Simulation summary

transition-state theory on optB88-vdW//r²SCAN+rVV10 gives the reaction [C2H6N]* + RuCpEt(CO)2 → [C2H6N]Ru(C5H5)Et(CO)* + CO (RuCpEt(CO)2 = dicarbonyl(cyclopentadienyl)(ethyl)ruthenium) at a full inhibitor layer of bis(dimethylamino)dimethylsilane (bound by SiMe2(NMe2)2 → SiC4H12N* + C2H6N*; 1.1 per nm²), less one molecule per cell, on TiN(100) (clean surface) (supercell area 1.78 nm², p$_{gas}$ = 10 Pa) (remark: not checked against measurements; an unconfirmed saddle; with estimated vibrations) a log10(net TOF / s⁻¹) at 150 °C, without competing reactions of -16.0, a log10(net TOF / s⁻¹) at 250 °C, without competing reactions of -13.3 and a log10(net TOF / s⁻¹) at 350 °C, without competing reactions of -11.5.

transition-state theory on rev-vdW-DF2//r²SCAN+rVV10 gives the reaction MoOF3* + H2 → MoHOF2* + HF on hydroxylated monoclinic ZrO2(-111), with 4.5 bridging OH per nm², carrying the product of O-H* + MoOF4 → O-MoOF3* + HF (1.33 nm² cell, gas at 10 Pa) (remark: not checked against measurements; includes a rearrangement of the surface; the saddle may be that of another motion) a log10(net TOF / s⁻¹) at 150 °C, without competing reactions of -12.3, a log10(net TOF / s⁻¹) at 250 °C, without competing reactions of -9.4, a log10(net TOF / s⁻¹) at 350 °C, without competing reactions of -7.4 and a log10(net TOF / s⁻¹) at 450 °C, without competing reactions of -6.0.

transition-state theory on optB88-vdW//r²SCAN+rVV10 predicts that the reaction Ru(PhEt)(Et-chd·H)* + H2 → Ru(Et-chd·H)(H2)* + PhEt (with the co-reactant's H-H bond parted) on amorphous TiO2 with 4.1 OH per nm², carrying the product of O-H* + Ru(PhEt)(Et-chd) → O-Ru(PhEt)(Et-chd·H)* (1.46 nm² cell, gas at 10 Pa) (remark: not checked against measurements; a lower path may exist; an approximate top, which may be no true saddle; one patch of a glass that a learned potential made; the precursor's own reaction is doubtful) has a log10(net TOF / s⁻¹) at 150 °C, without competing reactions of -9.0, a log10(net TOF / s⁻¹) at 250 °C, without competing reactions of -6.5, a log10(net TOF / s⁻¹) at 350 °C, without competing reactions of -4.8 and a log10(net TOF / s⁻¹) at 450 °C, without competing reactions of -3.5.

transition-state theory on optB88-vdW//r²SCAN+rVV10 gives the reaction Zr(NMe2)4 → C8H23N4Zr* + H* (by C-H scission; Zr(NMe2)4 = tetrakis(dimethylamido)zirconium) at a full inhibitor layer of butanethiol (bound by BuSH → C4H9S* + ½ H2; 6.1 per nm²), less one molecule per cell, on bare (110) face of tungsten (supercell area 1.48 nm², p$_{gas}$ = 10 Pa) (remark: not checked against measurements; from a constrained structure, not a true saddle; the final products' energy is unknown; the reference layer relaxed to a lower form; with estimated vibrations) a log10(net TOF / s⁻¹) at 150 °C, without competing reactions of -46.9, a log10(net TOF / s⁻¹) at 250 °C, without competing reactions of -39.3 and a log10(net TOF / s⁻¹) at 350 °C, without competing reactions of -34.1.

transition-state theory on r²SCAN+rVV10 gives the reaction RuCpEt(CO)2 → Ru(C5H5)Et(CO)* + CO* (RuCpEt(CO)2 = dicarbonyl(cyclopentadienyl)(ethyl)ruthenium) at a full inhibitor layer of aniline (bound by aniline → C6H6N* + ½ H2; 5.4 per nm²), less one molecule per cell, on bare Cu(111) (1.48 nm² cell, gas at 10 Pa) (remark: not checked against measurements; a lower path may exist; a surface atom is drawn up, over an unknown barrier; from a constrained structure, not a true saddle; the final products' energy is unknown; the inhibitors move aside, over an unknown barrier; with estimated vibrations) a log10(net TOF / s⁻¹) at 150 °C, without competing reactions of -36.8, a log10(net TOF / s⁻¹) at 250 °C, without competing reactions of -30.2 and a log10(net TOF / s⁻¹) at 350 °C, without competing reactions of -25.6.

transition-state theory on optB88-vdW//r²SCAN+rVV10 gives the reaction [C4H9Si]H* + HfCl4 → [C4H9Si]HfCl3* + HCl at a full inhibitor layer of butylsilane (bound by SiH3(nBu) → SiC4H10* + H2; 6.3 per nm²), less one molecule per cell, on bare (0001) face of ruthenium (supercell area 1.57 nm², p$_{gas}$ = 10 Pa) (remark: not checked against measurements; from a constrained structure, not a true saddle; other bonds change too; the reference layer relaxed to a lower form; the separated products may be too high; the top may be a constrained point on the way into the layer; with estimated vibrations) a log10(net TOF / s⁻¹) at 150 °C, without competing reactions of -31.4, a log10(net TOF / s⁻¹) at 250 °C, without competing reactions of -25.4 and a log10(net TOF / s⁻¹) at 350 °C, without competing reactions of -21.4.

transition-state theory on optB88-vdW//r²SCAN+rVV10 gives the reaction [C2H4S2]H* + Hf(NMe2)4 → [C2H4S2]Hf(NMe2)3* + HNMe2 (Hf(NMe2)4 = tetrakis(dimethylamido)hafnium) at a full inhibitor layer of 1,2-ethanedithiol (bound by ethanedithiol + NH2* → C2H5S2* + NH3; 3.4 per nm²) on a-Si$_{3}$N$_{4}$ with an areal density of 4.3 per nm² for NH$_{2}$ and 4.3 per nm² for NH (supercell area 1.16 nm², p$_{gas}$ = 10 Pa) (remark: not checked against measurements; its edge-sharing tetrahedra may be unusually reactive; one patch of a glass that a learned potential made; the reference layer relaxed to a lower form; the slab has a lower form; the top may be a constrained point on the way into the layer; with estimated vibrations) a log10(net TOF / s⁻¹) at 150 °C, without competing reactions of 4.1, a log10(net TOF / s⁻¹) at 250 °C, without competing reactions of 4.0 and a log10(net TOF / s⁻¹) at 350 °C, without competing reactions of 3.3.

transition-state theory on rev-vdW-DF2//r²SCAN+rVV10 gives the reaction Ru(EtCp)2 → Ru(EtCp)* + EtCp* (Ru(EtCp)2 = bis(ethylcyclopentadienyl)ruthenium) on TiC(100) (clean surface) (supercell area 1.21 nm², p$_{gas}$ = 10 Pa) (remark: this method missed its lab check on sticking probabilities; a structure isn't fully relaxed; crowded by its periodic images; with estimated vibrations) a log10(net TOF / s⁻¹) at 150 °C, without competing reactions of -16.3, a log10(net TOF / s⁻¹) at 250 °C, without competing reactions of -13.4, a log10(net TOF / s⁻¹) at 350 °C, without competing reactions of -11.5 and a log10(net TOF / s⁻¹) at 450 °C, without competing reactions of -10.2.

transition-state theory on rev-vdW-DF2//r²SCAN+rVV10 gives the reaction [C6H6N]* + ZrCl4 → Cl* + [C6H6N]ZrCl3 at a full inhibitor layer of aniline (bound by aniline + OH* → C6H6N* + H2O; 4.2 per nm²) on a-HfO$_{2}$ with an OH site density of 6.7 sites/nm² (supercell area 1.19 nm², p$_{gas}$ = 10 Pa) (remark: not checked against measurements; one patch of a glass that a learned potential made; with estimated vibrations) a log10(net TOF / s⁻¹) at 150 °C, without competing reactions of -11.3, a log10(net TOF / s⁻¹) at 250 °C, without competing reactions of -9.3 and a log10(net TOF / s⁻¹) at 350 °C, without competing reactions of -7.9.

transition-state theory on optB88-vdW//r²SCAN+rVV10 predicts that the reaction Ru(PhEt)(Et-chd) → Ru(PhEt)* + Et-chd (Ru(PhEt)(Et-chd) = (1-ethyl-1,4-cyclohexadiene)(ethylbenzene)ruthenium) on a-SiO$_{2}$ (4.1 Si-CH$_{3}$/nm²) (supercell area 1.45 nm², p$_{gas}$ = 10 Pa) (remark: r2SCAN+rVV10 missed its lab check on sticking probabilities; a lower path may exist; an upper limit; from a constrained structure, not a true saddle; may include the release of crowding strain; one patch of a glass that a learned potential made; the slab may have a lower form; with estimated vibrations) has a log10(net TOF / s⁻¹) at 150 °C, without competing reactions of -26.9, a log10(net TOF / s⁻¹) at 250 °C, without competing reactions of -22.5, a log10(net TOF / s⁻¹) at 350 °C, without competing reactions of -19.5 and a log10(net TOF / s⁻¹) at 450 °C, without competing reactions of -17.3.

transition-state theory on r²SCAN+rVV10 predicts that the reaction [C4H7O]* + Hf(NMe2)4 → NMe2* + [C4H7O]Hf(NMe2)3* (Hf(NMe2)4 = tetrakis(dimethylamido)hafnium) at a full inhibitor layer of butanal (bound by butanal → C4H7O* + ½ H2; 6.1 per nm²) on bare (0001) face of cobalt (supercell area 1.47 nm², p$_{gas}$ = 10 Pa) (remark: not checked against measurements; from a constrained structure, not a true saddle; the final products' energy is unknown; with estimated vibrations) has a log10(net TOF / s⁻¹) at 150 °C, without competing reactions of -80.8, a log10(net TOF / s⁻¹) at 250 °C, without competing reactions of -66.4 and a log10(net TOF / s⁻¹) at 350 °C, without competing reactions of -56.6.

transition-state theory on rev-vdW-DF2//r²SCAN+rVV10 predicts that the reaction RuCp2 → Ru(C5H5)* + C5H5* (RuCp2 = bis(cyclopentadienyl)ruthenium) on amorphous Al$_{2}$O$_{3}$ slab terminated by 7.2 F per nm² (supercell area 1.11 nm², p$_{gas}$ = 10 Pa) (remark: this method missed its lab check on sticking probabilities; a lower path may exist; a structure isn't fully relaxed; one patch of a glass that a learned potential made; the product can fall back, so it assumes a further step that takes 1 s; the slab has a lower form) has a log10(net TOF / s⁻¹) at 150 °C, without competing reactions of -37.9, a log10(net TOF / s⁻¹) at 250 °C, without competing reactions of -33.1, a log10(net TOF / s⁻¹) at 350 °C, without competing reactions of -29.9 and a log10(net TOF / s⁻¹) at 450 °C, without competing reactions of -27.5.

transition-state theory on r²SCAN+rVV10 gives the reaction SiMe2(NMe2)2 → C6H17N2Si* + H* (by C-H scission, with the H going to the surface's N; SiMe2(NMe2)2 = bis(dimethylamino)dimethylsilane) on bare c-TaN(100) (distorted) (supercell area 1.54 nm², p$_{gas}$ = 10 Pa) (remark: this method missed its lab check on sticking probabilities; a structure isn't fully relaxed; the ideal slab's distortion is peculiar to this cell; the product can fall back, so it assumes a further step that takes 1 s; with estimated vibrations) a log10(net TOF / s⁻¹) at 150 °C, without competing reactions of -1.9, a log10(net TOF / s⁻¹) at 250 °C, without competing reactions of -1.3, a log10(net TOF / s⁻¹) at 350 °C, without competing reactions of -0.9 and a log10(net TOF / s⁻¹) at 450 °C, without competing reactions of -1.6.

transition-state theory on rev-vdW-DF2//r²SCAN+rVV10 predicts that the reaction N-H* + MoO2Cl2 → N-MoOCl2(OH)* on Si(100)-(2×1):NH$_{2}$,H (one pair per dimer, NH$_{2}$ confined to one side of the dimer row) (supercell area 1.18 nm², p$_{gas}$ = 10 Pa) (remark: this method missed its lab check on sticking probabilities; a spin crossing wasn't calculated; other bonds change too; the product can fall back, so it assumes a further step that takes 1 s; the saddle may be that of another motion) has a log10(net TOF / s⁻¹) at 150 °C, without competing reactions of -7.1, a log10(net TOF / s⁻¹) at 250 °C, without competing reactions of -5.7, a log10(net TOF / s⁻¹) at 350 °C, without competing reactions of -5.0 and a log10(net TOF / s⁻¹) at 450 °C, without competing reactions of -5.9.

transition-state theory on r²SCAN+rVV10 predicts that the reaction O-H* + HfCp(NMe2)3 → O-Hf(C5H5)(NMe2)2* + HNMe2 (HfCp(NMe2)3 = (cyclopentadienyl)tris(dimethylamido)hafnium) on hydroxylated rutile SnO$_{2}$(110) carrying 4.7 terminal OH per nm² and 4.7 bridging OH per nm² (supercell area 1.29 nm², p$_{gas}$ = 10 Pa) (remark: this method missed its lab check on sticking probabilities; an electron probably moves on adsorption; an upper limit; no saddle was found; sensitive to the slab's thickness) has a log10(net TOF / s⁻¹) at 150 °C, without competing reactions of 4.1, a log10(net TOF / s⁻¹) at 250 °C, without competing reactions of 4.1, a log10(net TOF / s⁻¹) at 350 °C, without competing reactions of 4.0 and a log10(net TOF / s⁻¹) at 450 °C, without competing reactions of 4.0.

transition-state theory on rev-vdW-DF2//r²SCAN+rVV10 gives the reaction Hf(NEtMe)4 → Hf(NEtMe)3* + NEtMe* (with further changes of bonds; Hf(NEtMe)4 = tetrakis(ethylmethylamido)hafnium) on pristine NiSi(010) in the Pnma setting, where b is the smallest lattice parameter (supercell area 2.26 nm², p$_{gas}$ = 10 Pa) (remark: this method missed its lab check on sticking probabilities; other bonds change too; the product can fall back, so it assumes a further step that takes 1 s; the saddle may be that of another motion; the slab has a lower form; with estimated vibrations) a log10(net TOF / s⁻¹) at 150 °C, without competing reactions of -10.9, a log10(net TOF / s⁻¹) at 250 °C, without competing reactions of -8.7, a log10(net TOF / s⁻¹) at 350 °C, without competing reactions of -9.0 and a log10(net TOF / s⁻¹) at 450 °C, without competing reactions of -10.6.

transition-state theory on rev-vdW-DF2//r²SCAN+rVV10 gives the reaction MoH(C5H5)2* + H2 → MoH2(C5H5)* + CpH on Cu2O(100) with 5.6 bridging OH per nm² (a model of copper's native oxide), carrying the product of MoCp2H2 → MoH(C5H5)2* + H* (supercell area 1.43 nm², p$_{gas}$ = 10 Pa) (remark: not checked against measurements) a log10(net TOF / s⁻¹) at 150 °C, without competing reactions of -20.1, a log10(net TOF / s⁻¹) at 250 °C, without competing reactions of -15.7, a log10(net TOF / s⁻¹) at 350 °C, without competing reactions of -12.7 and a log10(net TOF / s⁻¹) at 450 °C, without competing reactions of -10.6.

transition-state theory on r²SCAN+rVV10 gives the reaction Mo(cht)(CO)3 → Mo(cht)(CO)2* + CO* (Mo(cht)(CO)3 = tricarbonyl(cycloheptatriene)molybdenum) at a full inhibitor layer of acetic acid (bound by AcOH → C2H3O* + O* + ½ H2; 3.9 per nm²) on bare Mo(110) (1.54 nm² cell, gas at 10 Pa) (remark: not checked against measurements; a spectator ligand has slipped on or left its metal; a structure isn't fully relaxed; from a constrained structure, not a true saddle; the product can fall back, so it assumes a further step that takes 1 s; the top may be a constrained point on the way into the layer; with estimated vibrations) a log10(net TOF / s⁻¹) at 150 °C, without competing reactions of -8.3, a log10(net TOF / s⁻¹) at 250 °C, without competing reactions of -9.8 and a log10(net TOF / s⁻¹) at 350 °C, without competing reactions of -10.9.

transition-state theory on HSE06-D3(BJ)//r²SCAN+rVV10 gives the reaction MoO2(acac)* + H2 → MoHO2* + Hacac on amorphous MoO3 with 4.1 OH per nm² (a model of molybdenum's native oxide), carrying the product of O-H* + MoO2(acac)2 → O-MoO2(acac)* + Hacac (supercell area 1.46 nm², p$_{gas}$ = 10 Pa) (remark: not checked against measurements; from a constrained structure, not a true saddle; one patch of a glass that a learned potential made; the precursor's own reaction is doubtful; with estimated vibrations) a log10(net TOF / s⁻¹) at 150 °C, without competing reactions of -17.2, a log10(net TOF / s⁻¹) at 250 °C, without competing reactions of -12.4, a log10(net TOF / s⁻¹) at 350 °C, without competing reactions of -9.2 and a log10(net TOF / s⁻¹) at 450 °C, without competing reactions of -7.0.

transition-state theory on HSE06-D3(BJ)//r²SCAN+rVV10 gives the reaction MoO2Br* + H2 → MoHO2* + HBr on AlN(0001) (3 NH$_{2}$ + 1 NH$_{3}$ on every four surface Al atoms) with the surface product of N-H* + MoO$_{2}$Br$_{2}$ → N-MoO$_{2}$Br* + HBr (supercell area 1.00 nm², p$_{gas}$ = 10 Pa) (remark: not checked against measurements; an unconfirmed saddle; the adsorbed by-product has given its proton to another atom; the polar slab has an unscreened field; the precursor's own reaction is doubtful; with estimated vibrations) a log10(net TOF / s⁻¹) at 150 °C, without competing reactions of -12.7, a log10(net TOF / s⁻¹) at 250 °C, without competing reactions of -9.6, a log10(net TOF / s⁻¹) at 350 °C, without competing reactions of -7.4 and a log10(net TOF / s⁻¹) at 450 °C, without competing reactions of -5.8.

transition-state theory on HSE06-D3(BJ)//r²SCAN+rVV10 predicts that the reaction O-[C6H11]* + HfCl4 → O-HfCl3* + [C6H11]Cl at a full inhibitor layer of 3-hexyne (bound by hexyne + H* → C6H11*; 2.8 per nm²) on wurtzite CoO(0001) with 5.7 bridging OH per nm² (a model of cobalt's native oxide) (1.40 nm² cell, gas at 10 Pa) (remark: not checked against measurements; from a constrained structure, not a true saddle; the final products' energy is unknown; with estimated vibrations) has a log10(net TOF / s⁻¹) at 150 °C, without competing reactions of -33.0, a log10(net TOF / s⁻¹) at 250 °C, without competing reactions of -26.9 and a log10(net TOF / s⁻¹) at 350 °C, without competing reactions of -22.7.

transition-state theory on r²SCAN+rVV10 predicts that the reaction Ru(tmm)(CO)3 → Ru(tmm)(CO)2* + CO* (Ru(tmm)(CO)3 = tricarbonyl(trimethylenemethane)ruthenium) on pristine W-terminated WC(0001) surface (supercell area 0.88 nm², p$_{gas}$ = 10 Pa) (remark: this method missed its lab check on sticking probabilities; a lower path may exist; the adsorbed molecule has a nearly broken bond; the product can fall back, so it assumes a further step that takes 1 s) has a log10(net TOF / s⁻¹) at 150 °C, without competing reactions of -3.0, a log10(net TOF / s⁻¹) at 250 °C, without competing reactions of -2.3, a log10(net TOF / s⁻¹) at 350 °C, without competing reactions of -1.8 and a log10(net TOF / s⁻¹) at 450 °C, without competing reactions of -1.4.

transition-state theory on optB88-vdW//r²SCAN+rVV10 predicts that the reaction Ru(EtCp)(dmpd) → Ru(EtCp)* + dmpd* (Ru(EtCp)(dmpd) = (2,4-dimethylpentadienyl)(ethylcyclopentadienyl)ruthenium) on bare C54 TiSi$_{2}$(001) surface (supercell area 1.57 nm², p$_{gas}$ = 10 Pa) (remark: r2SCAN+rVV10 missed its lab check on sticking probabilities; a higher saddle may lie on the way; its electronic state is in doubt; the adsorbed molecule has a nearly broken bond; the saddle may be that of another motion; the slab has a lower form) has a log10(net TOF / s⁻¹) at 150 °C, without competing reactions of 4.2, a log10(net TOF / s⁻¹) at 250 °C, without competing reactions of 4.1, a log10(net TOF / s⁻¹) at 350 °C, without competing reactions of 4.1 and a log10(net TOF / s⁻¹) at 450 °C, without competing reactions of 4.0.